First-principles data

compound; space group; system; method; result
orthorhombic CoPdAs; Pnma; -; r2SCAN; "reflectivity at 589 nm 52.53 %; n at 589 nm 3.392; Im(ñ) at 589 nm 3.049; n at 193 nm 1.898; Im(ñ) at 193 nm 2.032"
tetragonal Zn2Hg2SSe3; P-421m; -; PBEsol; volume per atom 24.7 Å3/atom
monoclinic WTa2Al8; C2/m; -; LDA (VWN); near-Fermi-level density of states (DOS, window half-width ≈ 0.4 eV) 0.403 states/eV per atom
orthorhombic AgScInAl; Pmmm; +1.5% uniaxial strain along [010], other dimensions held; rSCAN; "near-Fermi-level density of states (DOS, window half-width ≈ 0.2 eV) 0.509 states/eV per atom; ⟨v_F⟩ 6.383 10⁵ m/s"